DFT results

- indium gallium zinc oxide (InGaZnO4) (P2/m), Ga on the Zn site neighboring Zn on the Ga site, with its cations ordered, net spin 1 μB at charge +1 and 0 μB at charge 0, in a metastable form at charge 0: HISS (remark: such values missed their lab check) vertical photoluminescence energy for electron capture at charge +1 1.94 eV, vertical photoionization energy for hole emission from charge state +1 2.10 eV
- the aqueous cleavage of the Ge-O bond of Ge(OH)3-OSiH3 (a cluster model of SiGe's oxide) by OH⁻, 6 further explicit waters, etchant at 1 mol/L, associative path: PBE0-D3(BJ)/SMD//B3LYP-D4 (remark: this method missed its lab check) free energy of the pre-reaction complex with respect to the isolated reactants at 25 °C -19.5 kJ mol⁻¹, free energy of the Ge–O bond-forming transition state TS1 relative to the isolated reactants at 25 °C 12.2 kJ mol⁻¹, G(first intermediate, adduct) − G(separated reactants) at 25 °C 9.5 kJ mol⁻¹, relative Gibbs energy of the adduct INT2 (25 °C, separated reactants as zero) -21.9 kJ mol⁻¹, TS3 free energy vs. free reactants (Ge-O bond rupture, 25 °C) 3.8 kJ mol⁻¹, ΔG of the product complex vs. separated reactants (25 °C) -21.5 kJ mol⁻¹
- Rh substituting for one Ta atom at a depth of 4.2 Å in Si-terminated TaSi2(10-12): rev-vdW-DF2 Rh height above the topmost atoms of the clean surface -4.20 Å, Rh offset from the lattice site 0.09 Å, distance between Rh and the closest Si atom 2.56 Å, atoms-in-molecules (AIM) charge of rhodium -0.67 e, greatest distance moved by a host atom 0.14 Å
- CO adsorbed on the (100) facet of NiAl with Al as the terminating layer: rev-vdW-DF2 (remark: this method missed its lab check on binding energies) G_ads (harmonic), 10 Pa, 200 °C -0.59 eV, G_ads (harmonic), 10 Pa, 300 °C -0.34 eV, G_ads (harmonic), 10 Pa, 400 °C -0.08 eV
- free-standing (0001)-cut membrane of corundum-structured Al2O3 (R-3c) comprising 7 cationic layers, indexed on a 4.8 × 4.8 × 13.0 Å cell, 2×2 cell, bare, doped with 1 La for Al per 78 Å² cell, dopants in the outermost cation layer: LDA on r2SCAN+rVV10 geometries (remark: not checked against measurements) solution energy (taking up hexagonal La2O3 and giving off corundum) -0.303 eV per La, E_vac offset change vs. undoped film (dopant-side face − far face) -1.35 eV
- a single Pb adatom on W(110): transition-state theory on RPBE with r2SCAN+rVV10's prefactor (remark: the same calculation in r2SCAN+rVV10 missed its lab check on barriers) adatom hop rate per path along the easy diffusion direction at 25 °C 3.8e+07 s⁻¹, adatom hop rate per path along the easy diffusion direction at 100 °C 3.1e+08 s⁻¹, adatom hop rate per path along the easy diffusion direction at 250 °C 3.4e+09 s⁻¹, adatom hop rate per path along the easy diffusion direction at 400 °C 1.3e+10 s⁻¹
- interstitial O near the interface of Al2O3 on Al0.25Ga0.75N(0001), 0.5 Å into the Al0.25Ga0.75N from interface 1, the Ga face, (0001), of Al0.25Ga0.75N against Al2O3, bonded to 1 Al + 3 Ga at charge +2, bonded to 1 Al + 2 Ga at charge -2: HSE06 (remark: one site in one model; the defect moves or rebonds away from this site; this method missed its lab check) A_iso(14N) of the atom with the highest spin population, q = +1 26.9 MHz
- clean rutile SnO2(110) surface, surface Sn atom (bonded to 5 O, and to O of the adsorbate; 1.4 Å below the adsorbate-free surface's top heavy atom; one of 2 alike) beside reacted acetylacetone (enol) (split into C5H7O2 (on Sn) and H (on O)), coverage 0.78 per nm²: HSE06 ΔSCF on r2SCAN+rVV10 geometries (remark: its lab check passed, but had no case like this; other products may be lower) ΔBE(Sn 3d5/2) vs. the substrate peak 0.20 eV
- tetragonal PbTiO3 (P4mm), Re replacing Ti: HSE06 E_ZPL (hole capture, initial charge +1) 1.67 eV, relaxation energy for hole capture in charge state +1 0.92 eV, mean phonon energy ħω for hole capture at q = +1 85 meV, lower bound on the Huang–Rhys factor S for hole capture in charge state +1 10.8, classical hole capture barrier (q = +1) 0.15 eV, free-to-bound emission peak (radiative hole capture, initial q = +1) 0.75 eV
- GeS2 with an amorphous structure, reaction S-S + H2O → S-OH + H-S of one molecule with one S-S bond, at one 2.05 Å bond picked for a low product, with the attacked S bonded to 2 S, and the leaving S to 1 S and 1 Ge at an angle of 98° to the bond: r2SCAN+rVV10 (remark: not checked against measurements; a learned potential made the glass) energy of the pre-reaction complex relative to the gas-phase molecule and the bare glass -0.41 eV
- Mo (Im-3m), solute Ga on the (110) surface, unreconstructed, with the step along [1-11], on the vicinal (5 4 -1) surface with terraces 11.5 Å wide, one Ga per 8.1 Å of step, relative to Ga in place of a top-layer Mo atom in the terrace's middle: RPBE on rescaled PBEsol geometries (remark: not checked against measurements) E_site (solute replacing Mo at the step edge) -0.18 eV, site energy for substitution of a top-layer Mo atom at the foot of the step 0.82 eV, site energy as a step-attached adatom (extra Mo atom referenced to the bulk) 0.01 eV, terrace adatom site energy E_site (bulk reference for the extra host Mo atom) 0.68 eV
- a-In–Ga–Zn–O with cation ratio In:Ga:Zn = 1:1:2, O atom (bonded to 2 In and 2 Zn; 3.07 Å from the defect) at interstitial H (charge -1; as H on metal; nearest metals Zn at 1.7 Å, Zn at 1.8 Å, Zn at 2.8 Å, Zn at 3.0 Å and In at 3.0 Å): r²SCAN (remark: not checked against measurements; a learned potential made the glass; usually not the lowest form at this charge; without the cell's charged background, about 0.2 eV higher per unit of positive charge; with the core hole its sign may differ) initial-state contribution to the O 1s binding energy shift from the average over O atoms in the defect-free film -0.12 eV, initial-state O 1s core-level binding energy shift relative to the same atom in the defect-free structure -0.16 eV
- amorphous In-Ga-Zn oxide (In:Ga:Zn = 3:1:1), In atom (neighbours O at 2.09, 2.26, 2.27, 2.29, 2.31 and 2.34 Å; nearest metal Ga at 3.08 Å; 3.84 Å from the defect) at an O vacancy (charge +2; the missing O was bonded to 2 In and 1 Ga; nearest metals Ga at 1.8 Å, In at 2.0 Å, In at 2.5 Å, In at 3.4 Å and Zn at 3.5 Å): HSE06 on r2SCAN geometries (remark: such values missed their lab check, which had only other elements; a learned potential made the glass; includes a lasting rearrangement of the glass; the sign means little, as η is near 1) nuclear quadrupole interaction constant C_Q(¹¹⁵In) 178 MHz, electric-field-gradient (EFG) asymmetry η 0.89
- (01-12) InF3 surface, ligand transfer F* + BBr3 → Br* + BFBr2, which hands Br to a top In atom (originally bonded to 6 F), 1.17 nm² cell: r2SCAN+rVV10 (remark: not checked against measurements) adsorption energy before reaction (negative if bound) -1.62 eV, net reaction energy including product desorption, relative to the separated reactants -1.19 eV, reaction energy from the separated reactants to the adsorbed products, before desorption -1.28 eV
- a shorted capacitor of polar (Pca21) Hf0.5Zr0.5O2 (001) between Pd(111) electrodes, 8 cation planes thick, ordered alloy, fcc Pd strained to fit the film, abrupt single-domain model, polarization counted from cubic fluorite: RPBE on r2SCAN+rVV10 geometries (remark: not checked against measurements; the electrode is strained by up to 5.4%) internal electric field along the film normal (positive along the polarization) 3.6 MV/cm
- product complex of the gas-phase protolysis MnCp2 + CH3C(O)OH → Mn(CH3C(O)O)Cp + CpH, sextet: ωB97X-D3(BJ) separation of the hydrogen and carbon atoms between which the reaction forms a bond 1.10 Å, Mayer bond index of the H-C bond that the reaction creates 0.89
- bare Ru(0001), surface Ru atom (bonded to 9 Ru, and to Al of the adsorbate; level with the adsorbate-free surface's top heavy atom; one of 3 alike) beside the adsorbed product of the step AlMe2* → AlMe* + Me* (earlier: AlMe3 monomer dissociates at its bond to Me), coverage 0.99 per nm²: PBEsol ΔSCF on r2SCAN+rVV10 geometries (remark: its lab check passed, but had no case like this; one Me had left the Al atom beforehand, which the equation doesn't show; the product may have lower forms) Ru 3d5/2 core-level binding energy (CLBE, Fermi-level reference, aligned to one measured peak) 279.62 eV, ΔBE(Ru 3d5/2) vs. the substrate peak -0.37 eV
- AlBrI3* → AlI3* + Br* step on Al-terminated D0₂₃-ZrAl3(110): harmonic transition-state theory on rev-vdW-DF2 (remark: this method missed its lab check on barriers; only an estimate, as no saddle converged; further bonds break past the saddle) log10 kf(200 °C) in s⁻¹ 6.5, log10 kf(300 °C) in s⁻¹ 7.6, log10 kf(400 °C) in s⁻¹ 8.3, log10 of the reverse rate constant in s⁻¹ at 300 °C, per site at unit coverages -3.2
- transition structure for formation of RuO(C2H5)F3 and Al(C2H5)2F via gas-phase ligand exchange of RuOF4 with Al(C2H5)3, singlet path: ωB97X-V imag. freq. (abs. value) 111 cm-1, overall charge on the first reactant's atoms by Hirshfeld (stockholder) partitioning 0.17 e
- a-In–Ga–Zn–O with cation ratio In:Ga:Zn = 3:2:1, O atom (bonded to 1 In and 2 Ga; 2.12 Å from the defect) at an O vacancy (charge 0; the missing O was bonded to 1 In, 1 Ga and 2 Zn; nearest metals Ga at 1.7 Å, Zn at 2.0 Å, In at 2.4 Å, Zn at 2.5 Å and Ga at 3.2 Å): r²SCAN (remark: not checked against measurements; a learned potential made the glass; with the core hole its sign may differ) initial-state contribution to the O 1s binding energy shift from the average over O atoms in the defect-free film -0.02 eV, initial-state O 1s core-level binding energy shift relative to the same atom in the defect-free structure -0.12 eV
- Pca2₁ Hf0.25Zr0.75O2 with 6.25% Al on cation sites, compensated by vacancies on 1.56% of O sites, stress-free, one quasi-random Zr23Hf7Al2O63 cell: HSE06 (remark: not checked against measurements) lattice parameter a 5.257 Å, unit-cell edge b 5.032 Å, unit-cell dimension along the c axis 5.063 Å
- Si on C's site near the interface of SiO2 on 4H-SiC(1-100), 2.1 Å into the 4H-SiC from interface 2, at a site bonded to 4 Si: r²SCAN (remark: one site in one model; one charge is only metastable; includes a wider rearrangement of the stack; its depth differs with its charge; the same calculation in HSE06 missed its lab check) (+3/+2) charge transition level above the VBM of 4H-SiC -0.43 eV
- amorphous In-Ga-Zn oxide (In:Ga:Zn = 5:1:3), O atom (bonded to 3 In and 1 Zn; 2.99 Å from the defect) at an O vacancy (charge +2; the missing O was bonded to 2 In and 2 Zn; nearest metals In at 2.1 Å, Zn at 2.4 Å, In at 2.5 Å, Zn at 2.7 Å and Zn at 2.9 Å): LAK on r2SCAN geometries (remark: such values missed their lab check; a learned potential made the glass; includes a lasting rearrangement of the glass) ¹⁷O quadrupolar coupling constant C_Q -1.78 MHz
- gaseous Co(EtCp)F, name: (ethylcyclopentadienyl)fluorocobalt: B2GP-PLYP-D3(BJ)//ωB97X-D3(BJ) (remark: not checked against measurements; a ground state's spin is unsure) adiabatic ionization energy (AIE) 8.26 eV